DFT results

According to r2SCAN+D3(BJ), 21H-carborundum has an electron effective mass of 0.47 m₀. When SiC (α, P63mc) is measured, the electron mass is 0.6 m_e (averaged effective mass).
According to HSE06 hybrid DFT, MgPb3Se4 (P-43m) (remark: doubtful) has an electron effective mass of 0.53 m₀.